DFT results

formula, space group, system, theory, remark, result
gaseous TiEt⁻, -, "triplet, anion of: ethyltitanium", r²SCAN-D4//ωB97X-D3(BJ), "the singlet is spin-contaminated, so the true gap is probably about twice this", ΔE_elec(singlet − triplet) 0.49 eV
orthorhombic B₆Nb₅, Cmmm, "crystal structure from r2SCAN, cell edges a, c, b in order of increasing length", LAK + Boltzmann transport with a constant mean free path, the same calculation in r2SCAN missed its lab check, apparent carrier concentration from the magnitude of the mean Hall coefficient at 295 K 2.18 ×10²² cm⁻³; 295 K Hall mobility per nm of MFP 2.26 cm²/Vs
a-In–Ga–Zn–O with cation ratio In:Ga:Zn = 2:1:1, -, "O atom (bonded to 1 In, 1 Ga and 1 Zn; to 1 In, 1 Ga and 2 Zn without the defect; 1.82 Å from the defect) at an O vacancy (charge +2; the missing O was bonded to 2 In and 2 Zn; nearest metals Zn at 2.2 Å, Zn at 2.4 Å, In at 2.5 Å, In at 2.7 Å and Ga at 2.9 Å)", LAK on r²SCAN geometries, such values missed their lab check; a learned potential made the glass; includes a lasting rearrangement of the glass, NQCC C_Q for ¹⁷O 4.63 MHz
gaseous Mo(EtCp)2⁻, -, "doublet, anion of: bis(ethylcyclopentadienyl)molybdenum", ωB97X-D3(BJ), -, Hirshfeld charge q(Mo) 0.31 e; Hirshfeld charge on each ethylcyclopentadienyl ligand -0.65 e; Hirshfeld spin population ρ_spin(Mo) 0.83; Hirshfeld spin population on each ethylcyclopentadienyl ligand 0.09
reaction MoCp(CO)2(NO)* → Mo(cyclo[CCHCHCHCH])(CO)2(NO)* + H* on Mo(110) precovered with 1.1 (Cp) per nm², -, surface cell area 1.75 nm², r²SCAN+rVV10//rev-vdW-DF2, "the same calculation in rev-vdW-DF2 missed its lab check on clean surfaces' barriers; the barrier may be too high, as the path starts above the reactants' lowest state; the clean surface's value is doubtful", "transition-state energy relative to that on the clean surface, both referenced to the gas phase 0.09 eV"
bare W(110), -, "reaction HfCl4 → HfCl3* + Cl* at a full inhibitor layer of diethyl sulfide (bound by Et2S → C2H5S* + C2H5*; 2.7 per nm²), less one molecule per cell,, 1.48 nm² cell", rev-vdW-DF2//r²SCAN+rVV10, not checked against measurements, "transition-state level, with the zero of energy at the separated reactants -1.79 eV; ΔE‡ (from the adsorbed state) 0.34 eV; shift of the transition-state energy by the inhibitor, inhibited less uninhibited surface, each at its best site 0.83 eV; reaction energy from the separated reactants to the adsorbed products -1.88 eV"
surface-fluorinated bixbyite-type In₂O₃(111) with 3.4 F atoms/nm² in bridging positions, -, "etch step *InF2 + *O + HF(g) + HF(g) → *InF2-F + *O-H + HF(g) (HF splitting its H-F bond over InF2 and O, with a second HF as the proton's relay), 1.78 nm² surface cell", r²SCAN+rVV10, not checked against measurements, "E_coads (both molecules before reaction, negative when bound) -1.80 eV; energy of the separated products relative to the separated reactants -1.12 eV; reaction energy ΔEr (free reactants to adsorbed products, desorption excluded) -1.84 eV; energy required to desorb the volatile reaction product 0.72 eV"
alpha-quartz SiO2, P3221, "interstitial Pt, charge -1, spin 1/2, about C1 symmetry, nucleus: O with 2 Si at 1.61 Å, 2.81 Å from the atom with the most spin", r²SCAN on HSE06 geometries, this charge is never the stable one; in a test radical the isotropic part was over 25% off the all-electron value, ¹⁷O isotropic hyperfine coupling constant -8.93 MHz; b(¹⁷O) in A∥ = a + 2b -1.33 MHz
argutite (germania), -, "oxygen divacancy, lowest formation energy configuration for each q", HSE06, the supercell may bias an open shell's anisotropy; not checked against measurements, "ε(+2/+1) − E_VBM at ΔV/V = +1.5% (hydrostatic) 2.965 eV; ε(+2/+1) − E_VBM at +2% biaxial (001) strain 2.953 eV; CTL (+2/+1) referenced to the valence band edge at +1% strain, uniaxial loading along [100] 3.031 eV"
hydrolytic cleavage of the silicon–nitrogen bond of the SiCN model compound Si(NH₂)₃-NHSi(CH₃)₃ by H2O in an aqueous medium, -, "3 additional explicit water molecules, pure water, associative mechanism", LC-ωPBE-D3(BJ)/SMD//B3LYP-D4, this method missed its lab check, "relative Gibbs energy of the pre-reactive complex (25 °C, separated reactants as zero) 5.5 kJ mol⁻¹; G(TS1) − G(separated reactants) for Si–O formation at 25 °C 75.3 kJ mol⁻¹; free-energy difference at 25 °C (first intermediate, an adduct, minus separated reactants) -8.5 kJ mol⁻¹; Gibbs energy ΔG of transition state 2 (transfer of hydrogen) relative to the infinitely separated reactants at 25 °C 18.7 kJ mol⁻¹; ΔG(IM2) relative to isolated reactants (adduct, T = 25 °C) 16.2 kJ mol⁻¹; free energy of the third activated complex (H transfer) relative to the sum of the individual reactant free energies at 25 °C 15.0 kJ mol⁻¹"
gas-phase reaction SiI3OH → SiI2OH + I, -, -, RPBE//PBE0-D3(BJ), not checked against measurements, molar reaction enthalpy at 298 K 239.3 kJ mol⁻¹
gas-phase dissociative ionization e⁻ + Zr(allyl)Cl3 → ZrCl3⁺ + allyl + 2 e⁻, -, -, r²SCAN-D4//ωB97X-D3(BJ), not checked against measurements, thermochemical onset at 0 K 10.34 eV
wurtzite AlN with Sc on 16.7% of the cation sites, -, "(0001) film at 0% biaxial strain, one quasi-random Al40Sc8N48 cell, lowest unconstrained path found for polarization reversal in 48 formula units", PBEsol, not checked against measurements, polarization switching barrier 75.0 meV per formula unit
water-solvated [Ba(HO₂)(OH)(H₂O)₆] complex, -, "distorted dodecahedral, singlet, ligand bound by 1 O, protonated at O; ligand, in any protonation state: peroxide", B3LYP-D4/C-PCM with no outer waters, -, length of the O–H bond to the most positive H atom 0.970 Å; zero-point energy 437.9 kJ mol⁻¹; coordination number of barium 8
amorphous In-Ga-Zn oxide (In:Ga:Zn = 1:3:6), -, "Ga atom (with a share of the trapped electrons; neighbours O at 1.83, 1.86 and 2.04 Å; nearest metal Ga at 2.41 Å; 1.7 Å from the defect) at an O vacancy holding one H (charge -1; as H on metal; the missing O was bonded to 1 In, 2 Ga and 1 Zn; nearest metals Ga at 1.7 Å, Ga at 1.7 Å, Zn at 1.9 Å, In at 2.6 Å and Ga at 3.2 Å)", r²SCAN, "a learned potential made the glass; metals trap two of the electrons, and in HSE06 such forms are almost never as stable as charge +1", increase in s-electron count within the atomic sphere relative to the same atom without the defect 0.09
C(CC)CCHCCHCH ring adsorbed on Ru(101̄1), -, -, optB88-vdW//rev-vdW-DF2, the same calculation in rev-vdW-DF2 missed its lab check, ΔE_form (ref. CH₄(g) and H₂(g)) 8.33 eV